SiO2(101) (α-cristobalite, 4.9 single silanols/nm²), band of the O-H stretch of OH bonded to Hf (the highest in wavenumber of 3 such; one mode per cell) at the reacting site after the step O-Hf(NEtMe)(OH)2* + H2O → O-Hf(OH)3* + HNEtMe (earlier: Hf(NEtMe)4 binds at O-H and loses NEtMe as HNEtMe, then H2O replaces the grafted group's NEtMe with OH, releasing HNEtMe (twice)), computational cell 1.6 nm² in area / r2SCAN+rVV10 (remark: not checked against measurements; the product may have lower forms) / infrared intensity (per cell, field normal to the surface) 110 km/mol
Ru(0001), with a quarter layer of O in hcp hollows (2×2), band of the antisymmetric C-H stretch of CH3 bonded to N (the lower in wavenumber of 2 such; 4 modes per cell) at the reacting site after the step Ti(NMe2)4 → Ti(NMe2)3* + NMe2*, 1.0 nm² cell / r2SCAN+rVV10 (remark: not checked against measurements; the product may have lower forms) / infrared intensity (per cell, field normal to the surface) 20 km/mol
bare Mo(110), band of the bend of SiH bonded to three Mo (the higher in wavenumber of 2 such; one mode per cell) at the reacting site before the step SiH3* → SiH2* + H* (earlier: SiH4 dissociates at its bond to H), 1.1 nm² cell / r2SCAN+rVV10 (remark: not checked against measurements) / infrared intensity (per cell, field normal to the surface) 0.0 km/mol
hydroxylated α-Al2O3(1-102) with terminal and bridging OH densities of 4.1 and 4.1 nm⁻², band of the bend of OH bonded to three Al (the lower in wavenumber of 2 such; 4 modes per cell) at the reacting site before the step O-H* + HfCl4 → O-HfCl3* + HCl, computational cell 1.2 nm² in area / DFT-PBEsol (remark: not checked against measurements; rough, from few k-points) / infrared intensity (per cell, summed over both in-plane directions) 330 km/mol
bare silicon (001) surface with a 2×1 reconstruction, band of the Si-Si stretch of SiH bonded to two Cl and Si (mixed with the symmetric Si-Cl stretch of Cl bonded to Si; motion of the slab's own bonds; one mode per cell) at the reacting site after the step SiH2Cl2(g) → SiHCl2* + H* (at the two atoms of one dimer (bare Si and bare Si)), computational cell 2.4 nm² in area / r2SCAN+rVV10 (remark: not checked against measurements; the product may have lower forms) / infrared intensity (per cell, field normal to the surface) 6.6 km/mol
hydroxylated monoclinic HfO2(-111), with 2.3 terminal OH and 2.3 bridging OH per nm², band of the O-H stretch of hydrogen-bonded OH bonded to two Hf (one mode per cell) at the reacting site after the step O-H* + HfCp2Cl2 → O-Hf(C5H5)2Cl* + HCl, 1.3 nm² cell / DFT-PBEsol (remark: not checked against measurements; the product may have lower forms) / infrared intensity (per cell, field normal to the surface) 95 km/mol
bare hexagonal La2O3(0001), band of the C-H stretch of CH3 bonded to N (the highest in wavenumber of 3 such; one mode per cell) at the reacting site after the step SiMe3(NMe2) → SiMe3* + NMe2*, 1.2 nm² cell / rev-vdW-DF2 (remark: not checked against measurements; the product may have lower forms) / infrared intensity (per cell, field normal to the surface) 25 km/mol
β-Si3N4(0001) surface terminated with 6.0 NH2 and 6.0 NH per nm², band of the symmetric C-H stretch of CH2 bonded to two C (mixed with the C-H stretch of CH2 bonded to two C; one mode per cell) at the reacting site after the step Ru(chd)(CO)3 → Ru(chd)(CO)2* + CO (chd = 1,3-cyclohexadiene), computational cell 1.5 nm² in area / DFT-PBEsol (remark: not checked against measurements; the product may have lower forms) / infrared intensity (per cell, field normal to the surface) 1.0 km/mol
amorphous InGaZnO4 with 6.9 OH/nm², band of the symmetric Si-Cl stretch of Cl bonded to Si (the 2nd highest in wavenumber of 3 such; one mode per cell) at the reacting site before the step O-Si(SiCl3)Cl2* + H2O → O-Si(SiCl3)Cl(OH)* + HCl (earlier: Si2Cl6 binds at O-H and loses Cl as HCl; SiCl3 = trichlorosilyl), computational cell 1.2 nm² in area / rev-vdW-DF2 (remark: not checked against measurements; one small patch, and a learned potential made the glass) / infrared intensity (per cell, field normal to the surface) 19 km/mol
zinc-blende ZnS(110) with 1 ML of H2S (one per surface Zn), one-third dissociated into SH and H, band of the wag of SH2 bonded to Zn (mixed with the rock of SH2 bonded to Zn; the 2nd highest in wavenumber of 3 such; one mode per cell) at the reacting site after the step S-H* + MoO2Cl2 → S-MoO2Cl* + HCl, computational cell 1.2 nm² in area / DFT-PBEsol (remark: not checked against measurements; the product may have lower forms; rough, from few k-points) / infrared intensity (per cell, summed over both in-plane directions) 12 km/mol
bare W(110), band of the umbrella of CH3 bonded to Si and W (mixed with the antisymmetric deformation of CH3 bonded to Si and W; 2 modes per cell) at the reacting site after the step SiMe3(NMe2) → SiMe3* + NMe2*, 1.1 nm² cell / rev-vdW-DF2 (remark: not checked against measurements; the product may have lower forms) / infrared intensity (per cell, field normal to the surface) 1.7 km/mol
Ir(111) with no preadsorbed species, band of the C-H stretch of CH3 bonded to N (the 2nd highest in wavenumber of 3 such; one mode per cell) at the reacting site before the step NMe2* + H* → HNMe2 (earlier: HNMe2 dissociates at a bond to H), computational cell 1.0 nm² in area / DFT-PBEsol (remark: not checked against measurements) / infrared intensity (per cell, field normal to the surface) 1.9 km/mol
bare (10-10) surface of AlN, band of the symmetric Si-C stretch of CH3 bonded to Si (mixed with the antisymmetric Al-N stretch of N bonded to three Al and Si; the lower in wavenumber of 2 such; one mode per cell) at the reacting site after the step SiMe3(NMe2) → SiMe3* + NMe2*, computational cell 0.9 nm² in area / DFT-PBEsol (remark: not checked against measurements; the product may have lower forms) / infrared intensity (per cell, field normal to the surface) 10 km/mol
bare wurtzite ZnO(10-10), band of the Zn-O stretch of O bonded to Mo and Zn (mixed with the Zn-O stretch of O bonded to Mo and three Zn; one mode per cell) at the reacting site after the step MoO2Cl2 → MoO2Cl* + Cl*, 1.3 nm² cell / r2SCAN+rVV10 (remark: not checked against measurements; the product may have lower forms) / infrared intensity (per cell, field normal to the surface) 21 km/mol
Rh(111) with no preadsorbed species, band of the symmetric N-C stretch of CH3 bonded to N (one mode per cell) at the reacting site before the step NMe2* + H* → HNMe2 (earlier: HNMe2 dissociates at a bond to H), computational cell 1.0 nm² in area / DFT-PBEsol (remark: not checked against measurements) / infrared intensity (per cell, field normal to the surface) 3.6 km/mol
GaAs(110), with one OH on each top Ga and one H on each top As, band of the Ga-O stretch of OH bonded to Ga (4 modes per cell) at the reacting site after the step O-H* + MoO2Cl2 → O-MoO2Cl* + HCl, 1.4 nm² cell / rev-vdW-DF2 (remark: not checked against measurements; the product may have lower forms) / infrared intensity (per cell, field normal to the surface) 34 km/mol